crystal	symmetry	system	method	remark	log10 of the equilibrium concentration of dissolved C in atoms per host atom at 800 °C
WN	Pm-3m	interstitial C, under 1 bar each of CH4 and H2, if no compound forms	RPBE on rescaled r2SCAN geometries	not checked against measurements; beyond the dilute limit, so only a formal value	-1.8